{"compound": "AlN", "space_group": "P63mc", "system": "ordered alloy with Be on 1 of 8 Al sites, wurtzite structure, neutral Al7BeN8 cell of symmetry P3m1, in tension along [0001], other stresses relaxed", "method": "r²SCAN", "remark": "not checked against measurements; the cell distorts with no load, and only one orientation of that was followed; earlier instabilities weren't tested", "ε_eng at peak tensile stress [%]": 16.5, "ideal tensile strength change (σ_alloy − σ_host)/σ_host [%]": -19.3}